compound; case; method; remark; result
a-InGaZnO4 (cooling rate 3 K/ps); Zn atom (bonded to 5 O at 1.92 to 2.38 Å), defect-free, melt-quenched sample 3; r2SCAN with semicore states; "such values missed their lab check; a learned potential made the glass"; ⁶⁷Zn quadrupole coupling constant (C_Q) -22.3 MHz
amorphous In-Ga-Zn oxide (In:Ga:Zn = 1:1:4); Zn atom (bonded to 4 O at 1.91 to 2.03 Å), defect-free, quenched sample 2; HSE06 on r2SCAN geometries; "such values missed their lab check; a learned potential made the glass"; ⁶⁷Zn quadrupole coupling constant (C_Q) -22.6 MHz
a-InZnO (In:Zn = 1:5); "Zn atom (neighbours O at 1.90, 1.91 and 1.93 Å; nearest metal Zn at 3.09 Å; 2.34 Å from the defect) at an O vacancy (charge +2; the missing O was bonded to 4 Zn; nearest metals Zn at 1.9 Å, Zn at 2.3 Å, Zn at 2.3 Å, Zn at 2.6 Å and Zn at 3.1 Å)"; LAK on r2SCAN geometries; "such values missed their lab check; a learned potential made the glass"; "⁶⁷Zn quadrupole coupling constant (C_Q) 52.6 MHz; electric-field-gradient (EFG) asymmetry η 0.27"
a-GaZnO (Ga:Zn = 1:2); Zn atom (bonded to 4 O at 1.93 to 2.03 Å), defect-free, melt-quenched sample 1; HSE06 on r2SCAN geometries; "such values missed their lab check; a learned potential made the glass"; ⁶⁷Zn quadrupole coupling constant (C_Q) -15.7 MHz
amorphous In-Zn oxide (In:Zn = 1:3); Zn atom (bonded to 4 O at 1.98 to 2.15 Å), defect-free, quenched sample 1; r2SCAN meta-GGA; "such values missed their lab check; a learned potential made the glass"; "⁶⁷Zn quadrupole coupling constant (C_Q) 16.9 MHz; electric-field-gradient (EFG) asymmetry η 0.23"
amorphous In-Ga-Zn-O (In:Ga:Zn = 1:1:2); "Zn atom (bonded to 3 O; to 4 O without the defect; 2.62 Å from the defect) at an O vacancy holding one H (charge -1; as H on metal; the missing O was bonded to 1 Ga and 2 Zn; nearest metals Ga at 1.8 Å, Zn at 2.0 Å, Zn at 2.6 Å, Zn at 3.2 Å and Zn at 3.7 Å)"; LAK on r2SCAN geometries; "such values missed their lab check; a learned potential made the glass; it may ionize in a larger cell; metals trap two of the electrons, and in HSE06 such forms are almost never as stable as charge +1; includes a lasting rearrangement of the glass"; ⁶⁷Zn quadrupole coupling constant (C_Q) 48.3 MHz
amorphous In-Ga-Zn-O (In:Ga:Zn = 1:3:6); Zn atom (bonded to 5 O at 1.97 to 2.15 Å), defect-free, melt-quenched sample 2; r2SCAN with semicore states; "such values missed their lab check; a learned potential made the glass"; ⁶⁷Zn quadrupole coupling constant (C_Q) 16.0 MHz
amorphous In-Ga-Zn-O (In:Ga:Zn = 3:1:1); "Zn atom (bonded to 4 O; to 5 O without the defect; 2.22 Å from the defect) at an O vacancy holding one H (charge +1; as H on metal; the missing O was bonded to 1 In and 3 Zn; nearest metals In at 2.0 Å, Zn at 2.1 Å, Zn at 2.2 Å, Zn at 2.7 Å and Zn at 3.2 Å)"; LAK on r2SCAN geometries; "such values missed their lab check; a learned potential made the glass"; ⁶⁷Zn quadrupole coupling constant (C_Q) 27.9 MHz